First-principles data

Within r²SCAN with HSE06's shift, amorphous Hf67Si21Al12 oxynitride with 5% N (remark: a learned potential made the glass) is found to have a theoretical Tauc gap of 5.07 eV and a refractive index at 633 nm of 1.968.
amorphous Ta57La32Al11 oxide was studied in r²SCAN with HSE06's shift (remark: a learned potential made the glass), where its theoretical Tauc gap equals 4.99 eV and its refractive index at 633 nm equals 2.041.
Within r²SCAN with HSE06's shift, glassy 42.9La₂O₃–57.1TiO₂ (mol%) (remark: a learned potential made the glass) is found to have a theoretical Tauc gap of 4.53 eV and a refractive index at 633 nm of 2.139.
glassy Hf₀.₇₃Zr₀.₂₇O₁.₀₂₁N₀.₆₅₃ was studied in r²SCAN with HSE06's shift (remark: a learned potential made the glass), where its theoretical Tauc gap equals 3.21 eV and its refractive index at 633 nm equals 2.440.
glassy 37Y₂O₃–63HfO₂ (mol%) was studied in r²SCAN with HSE06's shift (remark: a learned potential made the glass), where its theoretical Tauc gap equals 5.48 eV and its refractive index at 633 nm equals 2.022.
Within r²SCAN with HSE06's shift, amorphous Bi67Si28Ti5 oxide (remark: a learned potential made the glass) is found to have a theoretical Tauc gap of 3.73 eV and a refractive index at 633 nm of 2.144.
glassy Ge₄₇Si₂₀S₂₆Te₇ was studied in r²SCAN with HSE06's shift (remark: a learned potential made the glass; this method failed a lab check: Tauc gap, between like materials), where its theoretical Tauc gap equals 0.712 eV.
glassy Si₃₆Se₅₀S₁₄ was studied in r²SCAN with HSE06's shift (remark: a learned potential made the glass; this method failed a lab check: Tauc gap, between like materials), where its theoretical Tauc gap equals 2.67 eV.
Within r²SCAN with HSE06's shift, amorphous Al29Ti27Zr25La19 oxide (remark: a learned potential made the glass) is found to have a theoretical Tauc gap of 4.52 eV and a refractive index at 633 nm of 2.081.
glassy As₃₇Ag₅S₅₈ was studied in r²SCAN with HSE06's shift (remark: a learned potential made the glass; this method failed a lab check: Tauc gap, between like materials), where its theoretical Tauc gap equals 1.81 eV.
glassy 52.2HfO₂–18.6La₂O₃–23.6TiO₂–5.6Y₂O₃ (mol%) was studied in r²SCAN with HSE06's shift (remark: a learned potential made the glass), where its theoretical Tauc gap equals 4.60 eV and its refractive index at 633 nm equals 2.101.
Within r²SCAN with HSE06's shift, glassy 59.5HfO₂–17.3SiO₂–8.1Al₂O₃–15.1ZrO₂ (mol%) (remark: a learned potential made the glass) is found to have a theoretical Tauc gap of 5.52 eV and a refractive index at 633 nm of 1.986.
glassy La₀.₆Hf₀.₄O₀.₈₆₈N₀.₅₅₅ was studied in r²SCAN with HSE06's shift (remark: a learned potential made the glass), where its theoretical Tauc gap equals 3.24 eV and its refractive index at 633 nm equals 2.316.
Within r²SCAN with HSE06's shift, glassy 31.5Al₂O₃–60.1SiO₂–8.4P₂O₅ (mol%) (remark: a learned potential made the glass) is found to have a theoretical Tauc gap of 6.66 eV and a refractive index at 633 nm of 1.536.
glassy Si₀.₉₁Mg₀.₀₉O₀.₉₉₅N₀.₆₁ was studied in r²SCAN with HSE06's shift (remark: a learned potential made the glass), where its theoretical Tauc gap equals 5.28 eV and its refractive index at 633 nm equals 1.706.
glassy 83SiO₂–9.9Li₂O–7Na₂O (mol%) was studied in r²SCAN with HSE06's shift (remark: a learned potential made the glass), where its theoretical Tauc gap equals 6.63 eV and its refractive index at 633 nm equals 1.495.